near-interfacial V_O defect containing 2 added H atoms, a-Al2O3 on a-InGaZn4O7, 2.2 Å into the amorphous InGaZn4O7 from interface 1 by HSE06 (remark: one site in one model; a lower structure may be missing; the passivant doesn't stay bonded at the defect; includes a wider rearrangement of the stack; not checked against measurements) -> binding energy (positive if bound) relative to 2 free H atoms (Fermi level at the VBM of amorphous InGaZn4O7) 9.46 eV, binding energy (positive if bound) relative to 2 free H atoms (Fermi level at mid-gap of amorphous InGaZn4O7) 6.98 eV